DFT results

With r²SCAN+U, we obtain for rubidium iron titanium oxide (Rb2FeTiO4) [Cmc2_1] an enthalpy of formation of -2.3 eV per atom.
With DFT-r2SCAN, we obtain for Cs4RhO4 [I4/m] a mass loss as O2 in the first decomposition step of 4.6 %.